First-principles data

| compound | space group | case | method | Bader charge of the Ta atom in charge state +3 [e] |
|---|---|---|---|---|
| galena (PbS) | Fm-3m | Ta_Pb center | r²SCAN+rVV10 | 2.21 |